| Crystal | Case | Functional | Remark | Result |
|---|---|---|---|---|
| amorphous In-Ga oxide (In:Ga = 1:5) | Ga atom (bonded to 4 O; 3.82 Å from the defect) at an O vacancy holding one H (charge +1; as H on metal; the missing O was bonded to 3 Ga; nearest metals Ga at 1.7 Å, Ga at 2.1 Å, Ga at 2.2 Å, Ga at 3.4 Å and Ga at 3.6 Å) | r2SCAN | such values missed their lab check; a learned potential made the glass; the structure isn't a minimum in HSE06 | ⁷¹Ga quadrupolar coupling constant C_Q 25.1 MHz; asymmetry parameter η of the electric field gradient tensor 0.76 |
| amorphous Ga-Zn-O with Ga:Zn = 5:1 | Ga atom (bonded to 4 O; to 5 O without the defect; 2.18 Å from the defect) at an O vacancy (charge +2; the missing O was bonded to 3 Ga; nearest metals Ga at 2.2 Å, Ga at 2.5 Å, Ga at 2.6 Å, Ga at 3.1 Å and Zn at 3.1 Å) | r2SCAN | such values missed their lab check; a learned potential made the glass | ⁷¹Ga quadrupolar coupling constant C_Q -29.6 MHz; asymmetry parameter η of the electric field gradient tensor 0.70 |
| amorphous Ga2O3 (a-Ga2O3) | Ga atom (bonded to 5 O; to 6 O without the defect; 3.62 Å from the defect) at an O vacancy (charge +2; the missing O was bonded to 3 Ga; nearest metals Ga at 1.7 Å, Ga at 2.0 Å, Ga at 2.8 Å, Ga at 3.3 Å and Ga at 3.3 Å) | HSE06 on r2SCAN geometries | such values missed their lab check; a learned potential made the glass; includes a lasting rearrangement of the glass | ⁷¹Ga quadrupolar coupling constant C_Q -34.7 MHz |
| amorphous In-Ga-O with In:Ga = 1:1 | Ga atom (bonded to 4 O; 3.06 Å from the defect) at interstitial H (charge -1; as a hydroxyl; nearest metals Ga at 2.3 Å, Ga at 2.6 Å, In at 2.6 Å, In at 2.9 Å and Ga at 3.1 Å) | LAK on r2SCAN geometries | such values missed their lab check; a learned potential made the glass; metals trap two of the electrons, and in HSE06 such forms are almost never as stable as charge +1; includes a lasting rearrangement of the glass | ⁷¹Ga quadrupolar coupling constant C_Q 18.2 MHz |
| amorphous indium gallium zinc oxide with an atomic ratio of In:Ga:Zn = 3:2:1 | Ga atom (bonded to 4 O; 3.58 Å from the defect) at an O vacancy (charge +2; the missing O was bonded to 2 In, 1 Ga and 1 Zn; nearest metals In at 2.3 Å, In at 2.3 Å, Ga at 2.3 Å, Zn at 2.4 Å and Ga at 3.6 Å) | r2SCAN | such values missed their lab check; a learned potential made the glass; includes a lasting rearrangement of the glass | ⁷¹Ga quadrupolar coupling constant C_Q 25.0 MHz; asymmetry parameter η of the electric field gradient tensor 0.65 |
| amorphous Ga-Zn-O with Ga:Zn = 2:1 | Ga atom (bonded to 4 O at 1.82 to 1.87 Å), no defects, quench #6 | r2SCAN | such values missed their lab check; a learned potential made the glass | ⁷¹Ga quadrupolar coupling constant C_Q 19.6 MHz; asymmetry parameter η of the electric field gradient tensor 0.68 |
| amorphous indium gallium zinc oxide with an atomic ratio of In:Ga:Zn = 2:3:1 | Ga atom (bonded to 5 O; 3.78 Å from the defect) at an O vacancy (charge 0; the missing O was bonded to 1 In and 2 Ga; nearest metals Ga at 1.6 Å, Ga at 1.6 Å, In at 2.3 Å, Ga at 3.5 Å and Ga at 3.8 Å) | LAK on r2SCAN geometries | such values missed their lab check; a learned potential made the glass | ⁷¹Ga quadrupolar coupling constant C_Q 17.6 MHz |
| amorphous InGaZnO4 (a-InGaZnO4) | Ga atom (bonded to 3 O and 1 H; to 4 O without the defect; 1.44 Å from the defect) at an O vacancy with one H 2.4 Å away (charge -1; as H on metal; the missing O was bonded to 3 In and 1 Ga; the metals nearest to the vacant site are Ga at 1.4 Å, In at 1.9 Å, In at 2.1 Å, In at 2.5 Å and Ga at 3.4 Å) | HSE06 on r2SCAN geometries | such values missed their lab check; a learned potential made the glass; it may ionize in a larger cell; metals trap two of the electrons, and in HSE06 such forms are almost never as stable as charge +1 | ⁷¹Ga quadrupolar coupling constant C_Q 8.3 MHz |
| amorphous In-Ga-O with In:Ga = 1:2 | Ga atom (bonded to 4 O; 3.36 Å from the defect) at interstitial H (charge -1; as a hydroxyl; nearest metals Ga at 2.4 Å, In at 2.8 Å, Ga at 2.9 Å, Ga at 3.1 Å and Ga at 3.4 Å) | LAK on r2SCAN geometries | such values missed their lab check; a learned potential made the glass; metals trap two of the electrons, and in HSE06 such forms are almost never as stable as charge +1 | ⁷¹Ga quadrupolar coupling constant C_Q -14.8 MHz |
| amorphous indium gallium zinc oxide with an atomic ratio of In:Ga:Zn = 1:1:2 | Ga atom (bonded to 4 O; 2.71 Å from the defect) at an O vacancy holding two H (charge +2; as one H on metal and a hydroxyl; the missing O was bonded to 2 In and 2 Zn; nearest metals Zn at 1.9 Å, In at 2.2 Å, In at 2.5 Å, Zn at 2.6 Å and Ga at 3.3 Å) | HSE06 on r2SCAN geometries | such values missed their lab check; a learned potential made the glass; the sign means little, as η is near 1 | ⁷¹Ga quadrupolar coupling constant C_Q 15.2 MHz |
| amorphous In-Ga-O with In:Ga = 2:1 | Ga atom (bonded to 4 O; to 5 O without the defect; 2.64 Å from the defect) at interstitial H (charge -1; as H on metal; nearest metals Ga at 1.5 Å, In at 2.5 Å, Ga at 2.6 Å, Ga at 3.1 Å and In at 3.4 Å) | r2SCAN | such values missed their lab check; a learned potential made the glass; usually not the lowest form at this charge; includes a lasting rearrangement of the glass | ⁷¹Ga quadrupolar coupling constant C_Q 29.6 MHz; asymmetry parameter η of the electric field gradient tensor 0.20 |
| amorphous Ga-Zn-O with Ga:Zn = 1:1 | Ga atom (bonded to 4 O; 3.28 Å from the defect) at an O vacancy holding one H (charge +1; as H on metal; the missing O was bonded to 2 Ga and 1 Zn; nearest metals Ga at 1.5 Å, Ga at 2.1 Å, Zn at 2.3 Å, Ga at 3.3 Å and Ga at 3.4 Å) | r2SCAN | such values missed their lab check; a learned potential made the glass | ⁷¹Ga quadrupolar coupling constant C_Q 18.9 MHz; asymmetry parameter η of the electric field gradient tensor 0.64 |
| amorphous indium gallium zinc oxide with an atomic ratio of In:Ga:Zn = 1:3:2 | Ga atom (bonded to 4 O; 3.81 Å from the defect) at an O vacancy holding one H (charge -1; as H on metal; the missing O was bonded to 2 Ga and 1 Zn; nearest metals Ga at 1.6 Å, Zn at 1.7 Å, Ga at 1.9 Å, Ga at 2.9 Å and Zn at 3.4 Å) | LAK on r2SCAN geometries | such values missed their lab check; a learned potential made the glass; it may ionize in a larger cell; metals trap two of the electrons, and in HSE06 such forms are almost never as stable as charge +1 | ⁷¹Ga quadrupolar coupling constant C_Q -17.3 MHz |
| amorphous In-Ga-Zn oxide (In:Ga:Zn = 1:4:1) | Ga atom (bonded to 5 O; 3.82 Å from the defect) at an O vacancy (charge +2; the missing O was bonded to 1 Ga and 2 Zn; nearest metals Ga at 2.2 Å, Zn at 2.4 Å, Zn at 2.6 Å, Ga at 3.2 Å and Ga at 3.5 Å) | r2SCAN | such values missed their lab check; a learned potential made the glass; includes a lasting rearrangement of the glass | ⁷¹Ga quadrupolar coupling constant C_Q 19.2 MHz; asymmetry parameter η of the electric field gradient tensor 0.73 |
| amorphous indium gallium zinc oxide with an atomic ratio of In:Ga:Zn = 1:2:1 | Ga atom (with a share of the trapped electrons; neighbours O at 1.92, 1.92 and 1.99 Å; nearest metal Zn at 2.44 Å; 1.73 Å from the defect) at an O vacancy holding one H (charge -1; as H on metal; the missing O was bonded to 2 In and 1 Ga; nearest metals Zn at 1.6 Å, Ga at 1.7 Å, In at 2.3 Å, In at 2.5 Å and In at 3.7 Å) | LAK on r2SCAN geometries | such values missed their lab check; a learned potential made the glass; metals trap two of the electrons, and in HSE06 such forms are almost never as stable as charge +1 | ⁷¹Ga quadrupolar coupling constant C_Q -27.9 MHz; asymmetry parameter η of the electric field gradient tensor 0.68 |